Calculated properties

| compound | symmetry | case | method | result |
|---|---|---|---|---|
| rhombohedral ordered Ba0.5Sr0.5SbO3 | No. 146 | - | r²SCAN | mass density 6.30 g/cm³; energy relative to competing phases 123 meV per atom; cohesive energy per atom 4.75 eV atom⁻¹ |
| cubic ordered Cs0.125K0.875Si | No. 205 | - | r2SCAN+rVV10 | V/N 33 Å³/atom |
| monoclinic NaCa12Sn4SbTe18 | No. 8 | - | r²SCAN | formation enthalpy -1.4 eV atom⁻¹ |
| La3GeTe2 | Fddd | (010) surface | r2SCAN+rVV10 | surface energy 0.7 J/m2 |
| MgMo6Cl14 | R-3 | - | r2SCAN+rVV10 | magnetic moment per atom 0.0 μB per atom |
| TlSc3Zr2N4 | P63/mmc | - | r²SCAN | V/N 14 Å³/atom |
| rhombohedral KBe6IBr12 | No. 148 | - | r2SCAN+rVV10 | bulk modulus K 12 GPa |
| V2Ag6C | R-3m | (0001) surface | r²SCAN | E_vac − EF 4.3 eV |
| orthorhombic barium zinc sulfide (Ba2ZnS3) | No. 62 | - | r²SCAN | area-weighted mean surface energy from the Wulff construction 0.47 J/m2; fraction of the Wulff shape covered by the predominant {hkl} family 52 %; particle flatness (Wulff model) 1.03; elongation of the crystal's equilibrium form 1.49; sphericity (Wulff construction) 0.88; E_f of a 5 nm nanoparticle -1.854 eV atom⁻¹ |
| orthorhombic GaBrCl2 | No. 70 | - | HSE | calculated VBM–CBM gap 4.1 eV |
| cubic PtZn3 intermetallic | No. 223 | (210) face | r²SCAN | surface energy 1.3 J/m2 |
| tetragonal potassium platinum selenide (KPtSe2) | No. 139 | - | r2SCAN+rVV10 | V/N 28 Å³/atom |
| triclinic zinc platinum oxide (Zn2PtO4) | No. 1 | - | r²SCAN | mass density 8.26 g/cm³; energy relative to competing phases 16 meV per atom; cohesive energy per atom 4.04 eV atom⁻¹ |
| hexagonal Zr4SnB2N2 | No. 187 | - | r²SCAN | magnetic moment per atom 0.0 μB per atom |
| triclinic Ir4Si3As2Te3 | No. 2 | - | r2SCAN+rVV10 | mass density 10.32 g/cm³; energy relative to competing phases 23 meV per atom; cohesive energy per atom 5.40 eV atom⁻¹ |
| MoPtSi | Pnma | - | r²SCAN | mass density 12.24 g/cm³; cohesive energy per atom 5.83 eV atom⁻¹; DOS(EF) 0.413 per eV per atom |